Calculated properties

formula	space group	method	ε(0)	lab value
gadolinium copper oxide Gd3CuO6	P-1, #2	r2SCAN+U, with HSE06's ε∞	17.6	-
calcium hafnium oxide Ca2Hf3O8	C2/m, #12	DFT (r2SCAN)	14.6	-
ordered CuGaTe1.5Se0.5	C2, #5	HSEsol	11.2	-
zinc beryllium telluride ZnBe2Te3	Cc, #9	HSEsol	8.7	-
scandium indium oxide Sc4In2O9	P-3c1, #165	r2SCANh	15.5	-
barium manganese titanium oxide Ba2MnTiO5	Ima2, #46	r2SCAN+U, with HSE06's ε∞	21.6	-
magnesium chromium oxide MgCrO4	C2/m, #12	hybrid DFT (HSE06)	7.8	-
Sr6CdHf(BO3)6	R-3	r2SCANh	11.6	-
Al2Ge2O7	C2/c, #15	DFT (r2SCAN)	7.4	-
beta-Li3AsO4	-	r2SCANh	5.4	-
Zn2GaO2N	Cmc21, #36	r2SCANh	8.9	-
Zr3SiO8	I-42m, #121	DFT (LDA)	21.3	-
Al2GeTe	I-42d, #122	HSEsol	12.1	-
strontium vanadium oxide SrV4O10	P-1, #2	r2SCAN+U, with HSE06's ε∞	12.4	-
Sc2TiO5	Cmcm	r2SCANh	20.1	-
BaAg2SiS4	I222, #23	r2SCAN+rVV10	10.4	-
Cu2HgSiSeS3	Pmn21, #31	r2SCANh	12.0	-
alpha-Cu3V2O8	P-1	r2SCAN+U, with HSE06's ε∞	9.8	-
yttrium copper selenide YCu3Se3	R-3, #148	hybrid DFT (HSE06)	15.0	-
GaAl2N3	Cm	DFT (r2SCAN)	8.7	-
potassium sodium indium phosphide K2NaInP2	Ibam, #72	hybrid DFT (HSE06)	12.2	-
MgS2O7	P-1, #2	hybrid DFT (HSE06)	4.4	-
Ba2Nb2TeO10	Pbca	r2SCANh	15.6	-
barium hafnium oxide Ba2Hf3O8	C2/m, #12	PBE0	15.0	-
thallium samarium telluride TlSmTe2	R-3m, #166	r2SCANh	21.1	-
Ti3O3N2	Cmcm, #63	DFT (r2SCAN)	39.6	-
lanthanum zirconium oxide La2ZrO5	Pnma, #62	hybrid DFT (HSE06)	15.4	-
ordered Ta0.5Nb0.5ON	C2/m, #12	DFT (r2SCAN)	39.1	-
PbCuAsO4	P-1, #2	r2SCANh	12.2	-
AgReO4	I41/a	DFT (r2SCAN)	8.2	-
K3YF6	P21/c	r2SCAN0	9.5	-
Sr2GaSbO6	I4/m	DFT (r2SCAN)	17.6	Sr2GaSbO6 (tetragonal): static permittivity = 12.7 (at 1 MHz)